Simulation summary

compound & system & method & remark & bond length Cl-In (to the surface) [Å] & height above the adsorbate-free surface's top heavy atom [Å] \\
\hline
bare InP (110) substrate & Cl atom (bonded to In of the surface) of the adsorbed product of the step TiCl4 → TiCl3* + Cl*, coverage 0.68 × 10¹⁴ cm⁻² & r2SCAN+rVV10 & the product may have lower forms & 2.38 & 1.6 \\